DFT results

Compound  Symmetry  Case  Functional  Result
Ta6NiPt3  Amm2  -1.5% biaxial strain in the (100) plane  PBEsol  longest distance from Pt to its first shell of neighbours 3.285 Å; strain normal to the (100) plane 1.243 %
NbPt  Pmma, #51  uniaxially strained by +1.6% along [001]  r2SCAN  longest distance from Pt to its first shell of neighbours 2.934 Å; mean transverse strain -0.418 %
TiPt4Al  Cmmm  +3% biaxial strain in the (001) plane  r2SCAN  longest distance from Pt to its first shell of neighbours 3.124 Å; strain normal to the (001) plane -4.130 %
CoPt3  C2/m  +3.6% biaxial strain in the (001) plane  r2SCAN  longest distance from Pt to its first shell of neighbours 2.895 Å; strain normal to the (001) plane -3.495 %
Nb₂PtAl₃  Cmmm, #65  -  r2SCAN  longest distance from Pt to its first shell of neighbours 2.964 Å
CoPt₂Ni  P2/m, #10  +2.4% (001) biaxial strain  r2SCAN  longest distance from Pt to its first shell of neighbours 2.774 Å; strain normal to the (001) plane -1.534 %
Sn2PtS3Se3  Cm  at 2 GPa  r2SCAN+rVV10  longest distance from Pt to its first shell of neighbours 2.513 Å; change in volume -5.662 %
orthorhombic platinum monogermanide  -  +3% (001) biaxial strain  r2SCAN  longest distance from Pt to its first shell of neighbours 3.050 Å; strain normal to the (001) plane -2.934 %
Ta₂NiIrPt₂Zn₂  C222, #21  +0.8% (001) biaxial strain  r2SCAN  longest distance from Pt to its first shell of neighbours 2.834 Å; strain normal to the (001) plane -0.693 %